With PBEsol, we obtain for a neutral C vacancy defect (site 2 of 2) in Y6C3Se2 (#12) (supercell of 33 atoms) an electronic density of states near the Fermi level (within about 0.4 eV) of 0.473 states/eV per atom.
With N12, we obtain for the (11-20) surface of FeMn (#187) (thickness t = 7.3 Å) (remark: doubtful) an electron work function of 3.71 eV.